First-principles data

Within r²SCAN, EuMgZnAs2 in P3m1 is found to have a spontaneous magnetization of 0.71 T and a spin polarisation at the Fermi level of 99 %.

Within r²SCAN, Fe₉Ir₃B₄ in Pm is found to have a spontaneous magnetization of 1.67 T and a spin polarisation at the Fermi level of -51 %.

Within r²SCAN, Sc₂CoIn in P4/mmm is found to have a spontaneous magnetization of 0.15 T and a spin polarisation at the Fermi level of -9 %.

C15 TiFe₂ in Fd-3m was studied in r²SCAN, where its spontaneous magnetization equals 0.99 T and its spin polarisation at the Fermi level equals 6 %.